Calculated properties

crystal & system & functional & remark & result \\
\hline
an O vacancy in amorphous In-Sn-Zn oxide (In:Sn:Zn = 1:1:1) & - & HISS & a learned potential made the glass; leaves out levels buried in the valence band; some of its traps are shallow in r2SCAN, and may ionise in a larger cell & standard deviation among sites of the filled Kohn-Sham defect level, charge state 0 0.40 eV \\
amorphous In-Ga-Zn oxide (In:Ga:Zn = 2:3:1) & O atom (bonded to 1 In and 2 Ga; 3.08 Å from the defect) at an O vacancy holding two H (charge 0; as two H on metals; the missing O was bonded to 1 In and 2 Ga; nearest metals In at 1.9 Å, Ga at 2.0 Å, Ga at 2.5 Å, Ga at 3.2 Å and Ga at 3.6 Å) & HSE06 on r2SCAN geometries & such values missed their lab check; a learned potential made the glass; includes a lasting rearrangement of the glass & ¹⁷O NMR quadrupolar coupling parameter C_Q 4.59 MHz \\
the reaction C2H2* → CHC* + H* on Al/Cu-terminated η2-CuAl(001) (axes b < c < a) & - & rev-vdW-DF2 & - & breaking C-H bond distance at the TS 1.67 Å; absolute value of the transition-state imaginary frequency, frozen slab 821 cm^-1; net atomic Bader charges summed over the adsorbate in the transition state -2.17 e; E_ZPE(TS) − E_ZPE(IS) -0.17 eV \\
an N vacancy with added 2 H near the interface of Al2SiO5 on GaN(0001) & 1.5 Å into the GaN from interface 1, the Ga face, (0001), of GaN against Al2SiO5 & HSE06 & one site in one model; the defect moves or rebonds away from this site; includes a wider rearrangement of the stack; not checked against measurements & energy required to remove 2 H as free atoms, with the charge staying at +3 3.34 eV; energy required to remove 2 H as free atoms, with the charge staying at +2 3.45 eV; dissociation energy into 2 free H atoms, Fermi level at midgap of GaN 3.34 eV \\